1. orthorhombic Y$_{2}$Ru$_{3}$Ga$_{4}$ [No. 69]: r2SCAN with spin–orbit coupling local orbital moment on Y for spin quantisation along the c axis -0.005 μ_B, local orbital moment on Ga for spin quantisation along the c axis -0.002 μ_B, orbital magnetic moment of yttrium with spins along the b axis -0.008 μ_B, orbital magnetic moment of gallium with spins along the b axis -0.003 μ_B
2. orthorhombic La$_{2}$PdGa$_{3}$ [No. 69]: r2SCAN elastic stiffness constant C$_{55}$ 8.1 GPa, elastic stiffness constant C$_{66}$ 18.0 GPa
3. tetragonal Fe3B [I-4]: r2SCAN with spin–orbit coupling local orbital moment on B for spin quantisation along the c axis -0.003 μ_B, orbital moment μ$_{L}$ of B for spins parallel to the a axis -0.002 μ_B
4. monoclinic NaZn(CO$_{3}$)(OH) [No. 7]: r2SCAN one-dimensional rms displacement of Na atoms at 0 K 0.071 angstrom, one-dimensional rms displacement of Zn atoms at 0 K 0.047 angstrom, one-dimensional rms displacement of H atoms at 0 K 0.126 angstrom, one-dimensional rms displacement of C atoms at 0 K 0.055 angstrom, one-dimensional rms displacement of O atoms at 0 K 0.065 angstrom
5. rhombohedral MgS [No. 160], hole carriers: r2SCAN with spin–orbit coupling Seebeck coefficient (1e+18 cm⁻³ doping, 600 K) 776 μV/K, Seebeck coefficient (1e+19 cm⁻³ doping, 600 K) 577 μV/K, Seebeck coefficient (1e+20 cm⁻³ doping, 600 K) 382 μV/K, Seebeck coefficient (1e+21 cm⁻³ doping, 600 K) 204 μV/K
6. monoclinic Cu$_{2}$ZnGeTeS$_{3}$ [No. 8]: r2SCAN effective mass of the hole polaron 0.52 m_0
7. hexagonal MgNi$_{3}$B$_{2}$ [No. 181]: r2SCAN with spin–orbit coupling (remark: The undoped crystal's own electrons and holes change the coefficient by 10 μV/K or more up to 10²¹ per cm³ at 300 K, up to 10²¹ at 600 K and up to 10²¹ at 900 K, and the second set's often at heavier doping and lower temperature too. Those values hang on the overlap, and on giving electrons and holes the same relaxation time. r2SCAN can close a real gap) undoped Seebeck coefficient at 900 K in the density-of-states scattering model 8 μV/K
8. triclinic KAlH$_{4}$P$_{4}$O$_{14}$ [No. 2], temperature: 300 K: r2SCAN+rVV10 median lifetime of phonons carrying heat along the best-conducting direction 6.2 ps
9. interface between Pd(111) and LiAlO$_{2}$(100) (γ-LiAlO2 structure): r2SCAN+rVV10 with HSE06 band edges Schottky barrier to the conduction band 3.61 eV
10. MnPdF6 [R-3]: r2SCAN+U main component V$_{zz}$ of the EFG tensor at Mn -0.23 ×10²¹ V/m², η$_{Q}$(Mn) 0.30, magnitude of e²qQ/h at the Mn site 1.84 MHz, position of the highest-frequency peak in the manganese NQR spectrum 0.542 MHz, main component V$_{zz}$ of the EFG tensor at F 16.7 ×10²¹ V/m², η$_{Q}$(F) 0.29
11. orthorhombic SrLaAgTe$_{2}$S [No. 63]: r2SCAN with spin–orbit coupling S$_{a}$ (undoped, 600 K) -3 μV/K
12. orthorhombic CrNiRhIr [No. 25]: r2SCAN magnitude of e²qQ/h at the Ir site 204 MHz, position of the highest-frequency peak in the iridium NQR spectrum 103 MHz
13. Al3O3N [R-3m], Si on Al's site, site 9d at 0.5 0 0.5, in the growth that favours it most: r2SCAN with HSE06 band edges (remark: further charges may be stable) formation energy with the Fermi level at midgap 0.52 eV
14. monoclinic CuAuTeSe$_{3}$ [No. 11], conduction-band electrons: r2SCAN with spin–orbit coupling (remark: The undoped crystal's own electrons and holes change the coefficient by 10 μV/K or more up to 10¹⁹ per cm³ at 300 K, up to 10²⁰ at 600 K and up to 10²⁰ at 900 K, and the second set's often at heavier doping and lower temperature too. Those values hang on the gap, and on giving electrons and holes the same relaxation time. r2SCAN usually makes a gap too narrow. HSE06 gives these bands a gap of 0.37 eV) peak τ-scaled power factor σS²/τ at 600 K 11 ×10¹⁰ W/(m K² s), peak τ-scaled power factor σS²/τ at 900 K 20 ×10¹⁰ W/(m K² s)
15. I41md NbAs(001) on P-3m1 SrMg2Bi2(0001): r2SCAN+rVV10 shortest interatomic distance across the interface 2.71 angstrom
16. NbAs(001)/Si$_{2}$CN$_{4}$(100): r2SCAN+rVV10 (remark: this method failed a lab check: work of separation) ideal work of separation (W$_{sep}$) 1.08 J/m2